Calculated properties

monoclinic Ge2 Sc6 Se3 Sn1 (C2/m) by r2SCAN => ε_1 at 633 nm 4.2, Im(ε) at 633 nm 14
orthorhombic Hf3 Se1 (Cmcm) by r2SCAN => Hf 5d orbital occupancy per atom 3.1, occupied Hf 5d band centre relative to E_F -2.17 eV, Se 4p orbital occupancy per atom 4.3, occupied Se 4p band centre relative to E_F -6.22 eV
monoclinic Au1 Br8 Fe2 (C2/m) by r2SCAN+U+rVV10 shifted to the HSE06 gap => real part of the refractive index for E ∥ b at 589 nm 2.23, n(589 nm) nearly ⊥ bc 2.75, refractive index (589 nm, 9° from c) 2.99
Cs3Na2NpCl9 (P-3m1) by r2SCAN+U => V/N 32.2 A^3/atom
monoclinic N3 P1 Sm1 (C2/c) by r2SCAN => V/N 12.5 A^3/atom
rhombohedral Au1 Bi1 Mg2 Pd4 (R3̄m) by r2SCAN => Bi 6p orbital occupancy per atom 3.6, occupied Bi 6p band centre relative to E_F -3.91 eV
tetragonal Cr2 Na1 O8 Pa1 (I4̄m2) by r2SCAN => magnetic moment 0.00 μ_B/atom
orthorhombic Ir1 Rh1 V1 (Cmcm) by r2SCAN => average QTAIM charge of V 1.23 e, average QTAIM charge of Rh -0.38 e, average QTAIM charge of Ir -0.85 e
HfFeAl (Imma) by r2SCAN => shear modulus μ 95.4 GPa, modulus of elasticity 232 GPa, Poisson coefficient 0.21, density 9.24 g/cc, incompressibility K 135 GPa, universal anisotropy index (5G_V/G_R + K_V/K_R − 6) 0.15
NaIr3B2 (P6/mmm) by r2SCAN => DOS(E_F) (with SOC) 0.38 per eV per atom, cohesive energy per atom with spin-orbit coupling (SOC) 5.74 eV/atom
tetragonal Al1 Au1 Fe2 (I4/mmm) by r2SCAN => shear modulus μ 42.9 GPa, modulus of elasticity 118 GPa, Poisson coefficient 0.37, density 10.1 g/cc, incompressibility K 153 GPa, universal anisotropy index (5G_V/G_R + K_V/K_R − 6) 21
monoclinic Ga1 Li3 O6 Rh2 (C2/m) by r2SCAN => O 2p orbital occupancy per atom 5.0, DOS-weighted average of E − E_VBM over occupied O 2p states -4.22 eV
Ba4MnTa3O12 (Im-3m) by r2SCAN => mean Mn spin magnetic moment including the spin polarization it induces 3.99 Bohr magnetons
monoclinic C₅H₄AgF₃N₂O₃S (C2/c) by r2SCAN+rVV10 => V/N 11.5 A^3/atom
monoclinic niobium sesquioxide (C2/c) by r2SCAN => g(E_F) 0.22 per eV per atom
Ca3Au2Ge3 (Cmcm) by r2SCAN => reflectance at 450 nm 49 %, reflectance at 550 nm 47 %, reflectance at 633 nm 43 %, reflectance at 650 nm 44 %
monoclinic Bi1 Sr3 Zn1 (C2/m) by HSE06 => calculated E_gap 0.00 eV
orthorhombic Ba1 Se4 Sn1 Sr1 (Ama2) by r2SCAN+rVV10 => ΔE_hull 20 meV atom⁻¹, E_coh 4.20 eV/atom, density 4.85 g/cc, formation energy per atom including spin-orbit coupling -1.568 eV/atom
orthorhombic Au1 In1 S3 Sn1 (Cmcm) by HSE06 => calculated E_gap 1.32 eV
monoclinic K2 Pa1 Sc1 Se4 (P2/m) by r2SCAN+rVV10 => magnetic moment 0.00 μ_B/atom
Y3AgS (Pnma) by r2SCAN+rVV10 => calculated E_gap 0.00 eV
monoclinic Cs3 Pu1 Te6 Y2 (C2/m) by r2SCAN+rVV10 => saturation magnetic polarisation J_s 0.12 T
monoclinic F3 Na1 Rb1 Tl1 (P2₁/m) by r2SCAN => Rb 4p orbital occupancy per atom 6.0, DOS-weighted average of E − E_VBM over occupied Rb 4p states -8.16 eV, Tl 6s orbital occupancy per atom 1.7, DOS-weighted average of E − E_VBM over occupied Tl 6s states -2.73 eV, Tl 6p orbital occupancy per atom 0.6, DOS-weighted average of E − E_VBM over occupied Tl 6p states -2.28 eV
PuI2Cl (Immm) by r2SCAN+rVV10 => magnitude of e²qQ/h at the Cl site 10.0 MHz, highest NQR transition frequency for Cl 5.00 MHz
tetragonal Nb1 V1 W4 (P4/mmm) by r2SCAN => Nb 4d orbital occupancy per atom 4.3, occupied Nb 4d band centre relative to E_F -2.38 eV, V 3d orbital occupancy per atom 3.9, occupied V 3d band centre relative to E_F -1.68 eV, W 5d orbital occupancy per atom 5.0, occupied W 5d band centre relative to E_F -2.47 eV
rhombohedral Hf3 Ir4 Mg1 (R3̄m) by r2SCAN => magnetic moment 0.17 μ_B/atom
triclinic Cs1 F2 Fe9 Na1 O24 P6 (P1̄) by HSE06 => max abs(m) in Fe atomic spheres 3.47 Bohr magnetons
orthorhombic Ga3 Mg4 Pt1 (Pmm2) by r2SCAN => calculated band gap with SOC 0.00 eV
Ba2HfS4 (P21/m) by r2SCAN+rVV10 => Ba 5p orbital occupancy per atom 6.0, DOS-weighted average of E − E_VBM over occupied Ba 5p states -11.88 eV, Hf 5d orbital occupancy per atom 2.8, S 3p orbital occupancy per atom 5.0, DOS-weighted average of E − E_VBM over occupied S 3p states -1.37 eV
rhombohedral Cr1 O2 Sn1 (R3̄m) by r2SCAN+U => d_NN(Cr–O) 2.02 angstrom, d_NN(Sn–O) 2.29 angstrom
tetragonal Al2 Ir1 Pd2 Pt1 Ti2 (P4̄m2) by r2SCAN => average Bader volume of Ti 9.2 Å3, average Bader volume of Ir 25.0 Å3, average Bader volume of Pd 18.9 Å3, average Bader volume of Pt 24.4 Å3, average Bader volume of Al 6.4 Å3
Co2ZnSn (Fm-3m) by r2SCAN => E_form 0.09 eV/atom